First-principles data

Within HSE06 on r2SCAN+rVV10 geometries, monoclinic (P21/c) HfO2 with Y on 12.5% of the cation sites and compensating vacancies on 3.12% of the O sites, with the dopants filling adjacent cation planes in turn, normal to the polar phase's c axis (stress-free, Hf28Y4O62 cell) (remark: not checked against measurements; a more distorted form of the stress-free polar phase is lower) is found to have a highest occupied state relative to that of the ferroelectric Pca2_1 phase (anion alignment) of -0.05 eV and an E_CBM − E_CBM(polar Pca21 phase), aligned at the anions of 0.37 eV.